Ca2FeGaO6 (P21/c) by HSE -> theoretical energy gap 2.0 eV
(131) orthorhombic MgZnAs4 surface (No. 22) by r²SCAN (remark: may be polar) -> γ_surf 0.6 J/m2
CaAg2Cd10 (Fmmm) by r2SCAN+rVV10 -> rigidity modulus 23 GPa, modulus of elasticity in tension 62 GPa
rhombohedral Sc6SeO12 (No. 148) by HSE -> theoretical minimum vertical gap between the valence and conduction bands 4.55 eV, theoretical E_g (with SOC) 4.55 eV
Ba2HfTiO6 (Fm-3m) by HSE -> net spin moment 0.0 Bohr magnetons per atom
tetragonal NaSiTe2 (No. 114) by r2SCAN+rVV10 -> net spin moment 0.0 Bohr magnetons per atom
trigonal Hf6BiN2 (No. 162) by r²SCAN -> density ρ 12.61 g cm⁻³, E_hull (compound itself excluded from the hull) 208 meV per atom, E_coh 6.33 eV per atom, electronic DOS g(E_F) 0.72 per eV per atom
tetragonal CsSc2As2 (No. 139), face: (0 0 1) by r2SCAN+rVV10, with faces that a learned potential relaxed and DFT didn't -> formation energy of a 5 nm nanoparticle from MLIP-relaxed slabs (no DFT relaxation) -0.967 eV per atom
Co2SnGe (P21/c) by r²SCAN -> theoretical energy gap 0.1 eV
orthorhombic PaF5 (No. 36) by r²SCAN -> net spin moment 0.0 Bohr magnetons per atom
(100) tetragonal LaOs4B4 surface (No. 86) by r²SCAN -> electron work function 5.0 eV
trigonal NaLiHfZr3N6 (No. 151) by GGA-PBEsol -> cell volume per atom 12 Å³ per atom
(11-1) M'-DyTaO4 surface by r²SCAN -> γ_surf 1.0 J/m2
trigonal SrPa2O6 (No. 162) by r²SCAN -> rigidity modulus 37 GPa, modulus of elasticity in tension 96 GPa
orthorhombic Cu2ZnSiS4 (No. 31), point defect Ni_{Cu} by the study of a defect (r2SCAN, along one configuration coordinate) -> acceptor emission bandwidth at RT 0.27 eV, Huang-Rhys factor of the defect 6.2
(02-21) rhombohedral CuZn2Al3O8 surface (No. 166) by r²SCAN (remark: may be polar) -> γ_surf 1.7 J/m2
orthorhombic K4LiFeSi2O8 (No. 29) by r²SCAN -> density ρ 2.94 g cm⁻³, E_hull (compound itself excluded from the hull) 15 meV per atom, E_coh 4.98 eV per atom
triclinic Rb2Fe2SnSi5O16 (No. 1) by r2SCAN+U -> theoretical energy gap 3.5 eV
monoclinic Bi4Te5 (No. 12) by r2SCAN+rVV10 -> density ρ 6.78 g cm⁻³, E_hull (compound itself excluded from the hull) 75 meV per atom, E_coh 2.70 eV per atom
(011) orthorhombic Ba6Ag5 surface (No. 71) by r²SCAN -> γ_surf 0.5 J/m2
tetragonal Ti2Ru4AlSi (No. 123) by r²SCAN -> cell volume per atom 14 Å³ per atom
orthorhombic Ba6Sr3In2As6Te3 (No. 39) by HSE -> theoretical minimum vertical gap between the valence and conduction bands 1.36 eV, theoretical E_g (with SOC) 1.27 eV
orthorhombic LuY2CuO6 (No. 67) by r²SCAN -> cell volume per atom 13 Å³ per atom
Ba3Sc2Te2O12 (P42/mcm) by r2SCAN (on a learned potential's structures, which DFT didn't relax again where its forces were small, with any size correction from that potential's own relaxations) (remark: here with no correction for the supercell's size) -> interstitial Cu migration barrier along the lowest-energy path 0.44 eV
tetragonal W3Mo3Ge2Si10 (No. 99) by r²SCAN -> density ρ 8.04 g cm⁻³, E_hull (compound itself excluded from the hull) 44 meV per atom, E_coh 5.58 eV per atom, electronic DOS g(E_F) 0.11 per eV per atom
Mg5Tl2In12Si5Sb4P20 (I-42m) by r²SCAN -> net spin moment 0.0 Bohr magnetons per atom
orthorhombic Tm3BO6 (No. 36) by r²SCAN -> density ρ 8.83 g cm⁻³, E_hull (compound itself excluded from the hull) 68 meV per atom
monoclinic AgGa15O16F16 (No. 3) by r2SCAN+rVV10 -> E_f -2.3 eV per atom
monoclinic V2W3O14 (No. 8) by r2SCAN+D4 -> theoretical energy gap 1.9 eV
Li2SrGeO4 (I-42m) by HSE -> theoretical minimum vertical gap between the valence and conduction bands 6.11 eV
(001) beta-Mg2SiO4 surface by r²SCAN -> ionization potential (IP) 7.0 eV
rhombohedral YAg3Te3 (No. 148) by r2SCAN+rVV10 -> net spin moment 0.0 Bohr magnetons per atom